Simulation summary

We ran r2SCAN+U+rVV10 on TlNiFe2Cl8 (Cm, No. 8) and found that its shortest Fe–Cl distance is 2.18 angstrom, its shortest Ni–Cl distance is 2.34 angstrom and its shortest Tl–Cl distance is 3.07 angstrom.

We ran r2SCAN on La4Pt5Au2 (P2/m, No. 10) and found that its R at λ = 450 nm is 41 %, its R at λ = 550 nm is 39 %, its R at λ = 633 nm is 40 % and its R at λ = 650 nm is 42 %.

We ran r2SCAN shifted to the HSE06 gap on CdC2O4 (P21/c) and found that its n at 589 nm along the indicatrix axis 25° from the crystallographic c axis is 1.61, its n (E ∥ b, λ = 589 nm) is 1.66 and its index of refraction at 589 nm along a principal axis tilted 58° from a is 1.93.

When LaVF5 (C2/c, No. 15) is calculated with r2SCAN+U, the magnitude of e²qQ/h at the V site is 3.78 MHz and the maximum vanadium nuclear quadrupole resonance (NQR) frequency is 0.791 MHz.

We ran r2SCAN+rVV10 on barium hexaselenodiphosphate(IV) (R-3, No. 148) and found that its density of states effective mass for electrons is 0.37 m_e, its effective density of states for electrons at T = 300 K is 5.6e+18 per cm³, its energy separation to the next conduction band is 0.35 eV, its hole mass is 0.79 m_e, its valence band DOS mass is 4.6 m_e and its valence band effective density of states Nv at 300 K is 2.5e+20 per cm³.

We ran r2SCAN on WMoB2 (Amm2) and found that its V/N is 10.3 Å³ per atom.

When AuAsTeO6 (P-31c, No. 163) is calculated with r2SCAN, the reflection dip wavelength λ_dip is 450 nm and the reflectivity at the dip wavelength is 11 %.

When InAl4Te7 (Pmn21, No. 31) is calculated with r2SCAN+rVV10, the VB1–VB2 splitting in the spin channel of the VBM is 0.00 eV.

We ran r2SCAN on YMg2Au3 (P-3m1, No. 164) and found that its C11 is 142 GPa, its C12 is 64.8 GPa, its C13 is 69.9 GPa, its C33 is 90.5 GPa, its C44 is 30.8 GPa and its C14 is 12.3 GPa.

We ran r2SCAN on Y2W3Si4 (P21/c, No. 14) and found that its C_abs/V of a small sphere in water (400–700 nm) is 13 μm²/μm³ and its C_abs/V of a small sphere in water (700–1350 nm) is 5.1 μm²/μm³.

When SrIrAl9 (P63/mmc, No. 194) is calculated with r2SCAN, the unscreened free-electron (Drude) plasma energy is 3.94 eV, the lowest principal unscreened plasma frequency is 3.87 eV, the position of the lowest plasmon resonance is 15.20 eV, the −ε1/ε2 at 633 nm is 0.08, the solar absorptivity of the opaque material is 36 % and the luminous transmittance of a 10 nm thick film is 15 %.

When La2YNi4Ga2 (C2/m, No. 12) is calculated with r2SCAN, the mean Bader effective charge QB of La is 1.18 e, the mean Bader effective charge QB of Y is 1.66 e, the mean Bader effective charge QB of Ni is -0.83 e and the mean Bader effective charge QB of Ga is -0.36 e.